First-principles data

We ran DFT (r2SCAN) on FeRh4CuAl2 (P4/mmm) and found that its bulk modulus K is 215 GPa.
We ran DFT (r2SCAN) on Ca2Bi2O7 (Imma) and found that its ∂Eg/∂p is 38.7 meV/GPa, its computed dE_g/d ln V is -4.69 eV, its computed rate of change of the minimum vertical gap with the natural logarithm of volume is -4.66 eV and its modulus of hydrostatic compression is 121 GPa.
We ran DFT (r2SCAN) on Li2La2Rh4B (I4/mmm) and found that its zz component of the Li electric-field-gradient tensor in its principal axis system is -0.16 ×10²¹ V/m², its asymmetry parameter η of the Li EFG tensor is 0.00, its absolute value of the nuclear quadrupole coupling constant of lithium is 0.159 MHz, its highest zero-field quadrupole resonance frequency of the Li nuclei is 0.079 MHz, its zz component of the La electric-field-gradient tensor in its principal axis system is -1.14 ×10²¹ V/m² and its asymmetry parameter η of the La EFG tensor is 0.00.
We ran DFT (r2SCAN) on La6SnSb (P4/mmm) and found that its zz component of the Sn electric-field-gradient tensor in its principal axis system is 0.32 ×10²¹ V/m², its asymmetry parameter η of the Sn EFG tensor is 0.00, its zz component of the Sb electric-field-gradient tensor in its principal axis system is -0.74 ×10²¹ V/m², its asymmetry parameter η of the Sb EFG tensor is 0.00, its absolute value of the nuclear quadrupole coupling constant of antimony is 9.73 MHz and its highest zero-field quadrupole resonance frequency of the Sb nuclei is 2.92 MHz.